DFT results

r2SCAN+U gives PuBaO4 (Pbcm, No. 57) an other spins edge below the valence band top of 0.73 eV and an other spins edge above the conduction band bottom of 0.83 eV.
r2SCAN predicts that AlZn3Au2 (Cmcm, No. 63) has a states at Fermi level with spin-orbit coupling of 0.21 per eV per atom.